Calculated properties

Task: estimate the HSE06 on r²SCAN geometries result for an O atom (bonded to 2 In and 1 Ga; 3.35 Å from the defect) at interstitial H (charge -1; as a hydroxyl; nearest metals Zn at 2.6 Å, Ga at 2.7 Å, In at 2.7 Å, Zn at 2.8 Å and Ga at 2.8 Å) in am-InGaZnO₄ (remark: such values missed their lab check; a learned potential made the glass; metals trap two of the electrons, and in HSE06 such forms are almost never as stable as charge +1).
Answer: ¹⁷O NMR quadrupolar coupling parameter C_Q 5.06 MHz